B3PW91 predicts that NaCaCoH6 (F-43m) (on the lattice of NaSrCoH6) has a calculated band gap of 4.52 eV.